Computed values

1. RbK₃Nb₃SbO₁₂ (No. 166): PBE0 computed band gap 5.61 eV
2. CuScTeSe (No. 11): DFT-HSE06 computed band gap 0.87 eV